Calculated properties

[DFT (r2SCAN)] Fe6CoSi in R3m, #160 (remark: 37% if the elements aren't told apart): percentage of total facet area from the dominant form in the equilibrium morphology = 21 %
[r2SCAN+U+rVV10] InMoO3 in P21/m, #11: cell volume per atom = 14.3 Å³/atom